According to r²SCAN, Li3Co2H9 (P63/mmc) has a minimum cobalt–hydrogen bond distance d_min of 1.48 Å and a minimum lithium–hydrogen bond distance d_min of 2.12 Å.
According to r²SCAN, Ca2SnGe2 (P4/mbm) has a reflectivity at 450 nm of 52 %, a reflectivity at 550 nm of 58 %, a reflectivity at 633 nm of 51 % and a reflectivity at 650 nm of 51 %.